Computed values

PET-OMat-S (machine-learned potential) gives NiRu$_2$Co (space group P3m1, #156) a lowest optical phonon at the zone centre (negative if imaginary) of 121.9 cm⁻¹.
DFT (PBE) gives CdHgSSe (space group R3m) a lowest optical phonon at the zone centre (negative if imaginary) of 27.73 cm⁻¹.
SevenNet-0 (machine-learned potential) gives α-Ga (-2.4% isotropic strain within the (001) plane) (remark: doubtful: it relaxed to a cell whose proportions differ from the given one's by over 8%) a lowest optical phonon at the zone centre (negative if imaginary) of 61.33 cm⁻¹.
MACE-MPA-0 (machine-learned potential) gives Al$_8$Cu$_2$PtRh (space group C222, #21) a lowest optical phonon at the zone centre (negative if imaginary) of 69.44 cm⁻¹.
EAM (force field) predicts that AgAu2 (space group Immm) has a lowest optical phonon at the zone centre (negative if imaginary) of 68.94 cm⁻¹.
DFT (PBEsol) predicts that a sheet of Hf3TiS8 (+1% biaxial strain in its plane) has a lowest optical phonon at the zone centre (negative if imaginary) of -58.13 cm⁻¹.
DFT (PBEsol) gives InAlN2 (space group P3m1) a lowest optical phonon at the zone centre (negative if imaginary) of 142.6 cm⁻¹.
DFT (PBEsol) gives Ag$_3$Cl$_2$Br (space group I4/mmm, #139) a lowest optical phonon at the zone centre (negative if imaginary) of 26.14 cm⁻¹, a mean electronic relative permittivity of 5.799, a long-wavelength refractive index (mean over directions) of 2.408 and a birefringence (extraordinary less ordinary index) of 0.006.